First-principles data

Within transition-state theory on rev-vdW-DF2//r2SCAN+rVV10, MoCl5 adsorbed on a full inhibitor layer of 1-octanethiol (bound by OctSH → C8H17S* + ½ H2; 5.6 per nm²), less one molecule per cell, on pristine (100) surface of TiN (1.78 nm² cell) (remark: not checked against measurements; the adsorbed precursor is ionized, so this holds only at about one per cell; the reference layer relaxed to a lower form; with estimated vibrations) is found to have an Arrhenius activation energy of molecular desorption at 400 °C of 0.78 eV, a decadic logarithm of the molecular desorption rate constant in s⁻¹ at 250 °C of 9.3, a decadic logarithm of the molecular desorption rate constant in s⁻¹ at 400 °C of 11.0 and a decadic logarithm of the molecular desorption rate constant in s⁻¹ at 550 °C of 12.1.